DFT results

We ran HSE12s on Hf4TiMo (Amm2) (at 8 GPa) and found that its volume per atom is 19.5 A^3/atom. When NSnTi3 (Cmcm) is calculated with GGA-PBEsol, the volume per atom is 14.6 A^3/atom.